Calculated properties

Ti2AlC [P63/mmc], Sb migration by the vacancy mechanism, on Al's site, paired with a vacancy of Al by RPBE on r2SCAN geometries (remark: not checked against measurements; activation energies built on it missed their lab check) => migration barrier (within the (001) plane) 0.85 eV, top of the highest hop in which the guest moves (above the lowest guest-vacancy pair) 0.74 eV
In (isolated adatom) on TaN (cubic phase, bare (100) surface, distorted) by rev-vdW-DF2 (remark: a soft, vacancy-free slab, unlike the real crystal) => distance to the nearest N atom (at the easiest hop's saddle) 2.83 Å, height above the clean surface's outermost atom (at the easiest hop's saddle) 2.04 Å, Bader charge (at the easiest hop's saddle) 0.14 e, magnitude of its Hirshfeld spin moment (at the easiest hop's saddle) 0.00 μB
a single Mn adatom at a B step (with a triangular microfacet) of Au(111) by transition-state theory on r2SCAN+rVV10 (remark: this method missed its lab check on barriers; the adatom is metastable, as it's lower once it enters or rearranges the surface; the prefactor is assumed, and may be tenfold off; only a scale, as the barrier is under 3 kT) => rate per path of descending the step by exchange (25 °C) 8e+11 s⁻¹, rate per path of descending the step by exchange (100 °C) 9.9e+11 s⁻¹, rate per path of descending the step by exchange (250 °C) 1.3e+12 s⁻¹, rate per path of descending the step by exchange (400 °C) 1.4e+12 s⁻¹
α-aluminium oxide, Ca_Al–C_O, charge +1, atom: Al with 3 O at 1.72 to 1.75 Å and 1 C at 1.93 Å, 1.9 Å from the defect by HSE06 ΔSCF on r2SCAN geometries (remark: such values missed their lab check, which had only other elements) => core-level Al 2p binding-energy shift (relative to the perfect crystal) -0.37 eV
underdense amorphous InGaZnO4 of density 4.75 g/cm³, O atom (neighbours Ga at 1.82 Å (which has 4 O), In at 2.11 Å (5 O), In at 2.11 Å (5 O)), pristine, quenched model 5, 1 eV broadening, energies calibrated against the measured ZnO peak by LAK with a full core hole on r2SCAN geometries (remark: not checked against measurements; a learned potential made the glass) => peak cross-section of the O K-edge absorption (1st of 4 peaks) 1.01 Mb, peak cross-section of the O K-edge absorption (2nd of 4 peaks) 0.75 Mb, peak cross-section of the O K-edge absorption (3rd of 4 peaks) 0.48 Mb, peak cross-section of the O K-edge absorption (4th of 4 peaks) 0.38 Mb
a-In-Ga-O (cation ratio In:Ga = 1:2), O atom (bonded to 3 Ga at 1.87 to 1.97 Å), no defects, quench #8 by r2SCAN with semicore states (remark: such values missed their lab check; a learned potential made the glass) => quadrupole coupling C_Q of ¹⁷O 6.49 MHz
gas-phase formation of SiH2IOOH and HI from SiH2I2 and H2O2 by protonolysis by ωB97M-V//ωB97X-D3(BJ) => Eckart tunneling factor at the highest transition state (100 °C) 1, Eckart tunneling factor at the highest transition state (200 °C) 1, Eckart tunneling factor at the highest transition state (300 °C) 1, Eckart tunneling factor at the highest transition state (400 °C) 1
aqueous conversion of [Fe(C9H6NO)(H2O)4]²⁺ (octahedral, sextet, ligand bound by 1 phenolic O and 1 ring N) to [Fe(C9H7NO)(OH)(H2O)4]²⁺ (octahedral, sextet, ligand bound by 1 phenolic O, protonated at ring N), balanced by liquid water; ligand, in any protonation state: 8-hydroxyquinolinate by ωB97M-V/SMD//B3LYP-D4 with 12 explicit outer waters and a learned potential's vibrations (remark: not checked against measurements; unsure by about 10 kJ/mol; a ligand is largely a radical, so the oxidation state is only formal) => standard Gibbs energy change at 25 °C 18.0 kJ/mol
Nb2O5 in the amorphous state, reaction Nb-O + H2 → Nb-H + H-O of one molecule with one Nb-O bond, one typical bond, r = 2 Å, θ(Nb–O–Nb) = 163°, nearest neighbors of attacked Nb: 6 O, of leaving O: 2 Nb by transition-state theory on r2SCAN+rVV10 (remark: not checked against measurements; a learned potential made the glass; may be several orders of magnitude too high; the search is unsure in glasses with a metal; reducing the cations instead may be far more favourable; rough, as the saddle's unstable mode wasn't resolved; the attacked bond doesn't fully break; a higher saddle may lie on the way; no tunnelling or back reaction) => log10 of the rate constant in s⁻¹ (once the molecule is beside the bond, 25 °C) -9.6, log10 of the rate per bond in s⁻¹ (in equilibrium with the gas at 1 bar, 25 °C) -24.6
single Mg atom adsorbed on Rh(110) by PBEsol (remark: the same calculation in r2SCAN+rVV10 missed its lab check on metal adatoms) => adsorption energy from the free atom (negative if bound) -3.209 eV
P42/nmc tetragonal HfO2, Lu on 6.25% of cation sites, compensating O vacancies on 1.56% of O sites, in-plane lattice fixed to the polar phase's (111) plane at +2% biaxial strain, most stable orientation of this phase, one Hf30Lu2O63 special quasirandom structure by HSE06 on r2SCAN+rVV10 geometries (remark: not checked against measurements; the tetragonal cell is distorted, and is tetragonal only on average) => theoretical band gap (counting any defect levels) 5.91 eV
HCOOH* → CHOH* + O* on Mo(321) precovered with 5.4 I/nm², supercell area of 1.11 nm² by rev-vdW-DF2 (remark: the layer rearranges into a higher form than its reference, and a lower one may exist) => O-C distance in the transition state (breaking bond) 1.81 Å, magnitude of the transition state's imaginary frequency (rigid slab) 437 cm-1, net Bader charge on the adsorbate in the transition state -1.19 e, zero-point correction to the forward barrier -0.03 eV